Task: estimate the r2SCAN molecular dynamics result for the recoil ejection of H from the surface of initially clean Mo(110) with 28.6 H atoms added per nm² (kick along the outward normal to the H atom, which has 1 H-Mo bond to the surface and is outermost, 0.84 nm² cell at 0 K, one trajectory after a recoil of 2.838 eV).
Answer: H rise (t = 2.45 fs) 0.53 Å, H rise (t = 5.79 fs) 1.05 Å, H rise (t = 10.91 fs) 1.55 Å, H rise (t = 18.14 fs) 2.02 Å, H rise (t = 28.68 fs) 2.54 Å and H rise (t = 40.38 fs) 3.05 Å

Q: What does r2SCAN molecular dynamics give for the recoil ejection of H from the surface of (2×1)-reconstructed Si(100) surface with one H per dimer atom, to which 2.5 HF per nm² are then added (kick along the outward normal to the H atom, which has 1 H-Si bond to the surface and lies 0.31 Å below the highest atom, 1.18 nm² cell at 0 K, one trajectory after a recoil of 3.707 eV)?
A: The H rise (t = 2.14 fs) is 0.53 Å, the H rise (t = 4.96 fs) is 1.05 Å, the H rise (t = 9.24 fs) is 1.56 Å and the H rise (t = 15.34 fs) is 2.06 Å.

Task: estimate the r2SCAN molecular dynamics result for the recoil ejection of H from the surface of initially bare Ge(100), with buckled dimers (p(2×2)), then modified (added HF: 4.7 per nm²) (kick along the outward normal to the H atom, which has 1 H-Ge bond to the surface and lies 0.16 Å below the highest atom, 1.28 nm² cell at 0 K, one trajectory after a recoil of 3.387 eV).
Answer: H rise (t = 2.25 fs) 0.53 Å, H rise (t = 5.37 fs) 1.05 Å, H rise (t = 10.31 fs) 1.57 Å and H rise (t = 16.32 fs) 2.00 Å